According to SevenNet-0 (machine-learned potential), trigonal CaTiTeO₆ in #149 has an E_f of -2.3 eV per atom.

According to PET-OMat-S (machine-learned potential), tetragonal ScTi₂InC in #123 has an E_f of -0.6 eV per atom.

At the DFT-PBEsol level, tetragonal LuRhAu₂ in #123 shows an E_f of -0.7 eV per atom.

According to DFT-PBEsol, tetragonal BaMg₂PtSi in #107 has an E_f of -0.6 eV per atom.